Task: estimate the r2SCAN meta-GGA result for Nb₂Rh₂B₃ (C2/m).
Answer: density 8.82 g/cm³, energy above competing phases 103 meV/atom, cohesive energy 6.63 eV/atom and states at Fermi level 0.39 per eV per atom

Q: What does r2SCAN meta-GGA give for Sr₁₂Ni₄O₁₉ (Pmmm)?
A: The density is 5.34 g/cm³, the energy above competing phases is 32 meV/atom, the cohesive energy is 5.10 eV/atom and the states at Fermi level is 0.08 per eV per atom.

Task: estimate the r2SCAN meta-GGA result for Gd₂Mg₂O₅ (P1̄).
Answer: density 6.20 g/cm³ and cohesive energy 6.06 eV/atom

Task: estimate the r2SCANh result for Na₂Ba₂Ag₂Pb₃Bi₂Te₇ (P3m1).
Answer: density 6.39 g/cm³ and energy above competing phases 92 meV/atom

Q: What does r2SCAN+rVV10 give for LaSbTe₃ (Pnma)?
A: The density is 6.33 g/cm³, the energy above competing phases is 78 meV/atom and the cohesive energy is 3.86 eV/atom.

Q: What does r2SCAN meta-GGA give for BaAl(BO3)F2 (P-62c)?
A: The density is 4.47 g/cm³, the energy above competing phases is -21 meV/atom and the cohesive energy is 6.21 eV/atom.

Q: What does r2SCAN+rVV10 give for 2H-VSe2 (P63/mmc)?
A: The density is 5.61 g/cm³ and the cohesive energy is 4.30 eV/atom.

Task: estimate the r2SCAN+rVV10 result for Zn₂GaO₃(NO₃) (Cmc2₁).
Answer: density 4.46 g/cm³, energy above competing phases 75 meV/atom and cohesive energy 4.10 eV/atom

Q: What does r2SCAN+rVV10 give for NiSnTe₃ (P1̄)?
A: The density is 6.76 g/cm³, the energy above competing phases is 40 meV/atom, the cohesive energy is 3.40 eV/atom and the states at Fermi level is 0.46 per eV per atom.

Task: estimate the r2SCAN+U result for dilithium cuprate (Li₂CuO₂) (Immm).
Answer: density 3.75 g/cm³
In the lab, it shows a density of 3.68 g/cm³ (single crystal, X-ray diffraction).

Q: What does r2SCAN meta-GGA give for Mg₄SiN₄ (Pbca)?
A: The density is 2.90 g/cm³ and the cohesive energy is 4.48 eV/atom.

Task: estimate the r2SCAN+U result for ZrMoO4 (I41/amd).
Answer: density 6.60 g/cm³ and energy above competing phases 46 meV/atom

Task: estimate the r2SCAN meta-GGA result for Ti₂Co₃CuGa₂ (Pn3̄m).
Answer: density 7.85 g/cm³, energy above competing phases 36 meV/atom, cohesive energy 4.56 eV/atom and states at Fermi level 0.44 per eV per atom

Task: estimate the r2SCAN meta-GGA result for Cu₅Ti₅Ta₄NbO₂₅ (C2/m).
Answer: density 5.13 g/cm³, energy above competing phases 40 meV/atom and cohesive energy 6.44 eV/atom

Q: What does r2SCAN meta-GGA give for Rb3AgO (Pm-3m)?
A: The density is 3.63 g/cm³, the energy above competing phases is 74 meV/atom and the cohesive energy is 2.17 eV/atom.

Task: estimate the r2SCAN+rVV10 result for Zn₂ZrTiTe₆ (Pm).
Answer: density 5.95 g/cm³, energy above competing phases 102 meV/atom, cohesive energy 3.61 eV/atom and states at Fermi level 0.06 per eV per atom

Q: What does r2SCAN+rVV10 give for MnBe₂Sb (P2₁)?
A: The density is 5.51 g/cm³, the energy above competing phases is 68 meV/atom, the cohesive energy is 3.62 eV/atom and the states at Fermi level is 0.29 per eV per atom.

Task: estimate the r2SCAN meta-GGA result for AlGe2N3 (Pca21).
Answer: density 4.71 g/cm³ and cohesive energy 4.83 eV/atom

Task: estimate the r2SCAN+U result for Ti₂GeTc₃O₁₂ (I4₁md).
Answer: density 5.70 g/cm³ and energy above competing phases 13 meV/atom

Q: What does r2SCAN+rVV10 give for CuTi₂SbO₆ (P31m)?
A: The density is 4.48 g/cm³, the energy above competing phases is 96 meV/atom and the cohesive energy is 5.79 eV/atom.

Q: What does r2SCAN meta-GGA give for Na₂Be₂Ni₇ScAl₁₂O₃₆ (Pm)?
A: The density is 4.32 g/cm³, the energy above competing phases is 48 meV/atom and the cohesive energy is 5.61 eV/atom.

Q: What does r2SCAN+rVV10 give for Ag₂Cu₂O₂(SeO₃) (P1̄)?
A: The density is 6.46 g/cm³, the energy above competing phases is 97 meV/atom and the cohesive energy is 3.73 eV/atom.

Q: What does r2SCAN+rVV10 give for Sc2S3 (P21/m)?
A: The density is 2.88 g/cm³ and the cohesive energy is 5.71 eV/atom.
Experiment gives Sc2S3 (Fddd) a density of 2.91 g/cm³ and a cohesive energy of 5.71 eV per atom (heats of formation).

Q: What does r2SCAN+rVV10 give for boron monoselenide (BSe) (R3̄m)?
A: The density is 4.59 g/cm³, the energy above competing phases is 12 meV/atom and the cohesive energy is 4.73 eV/atom.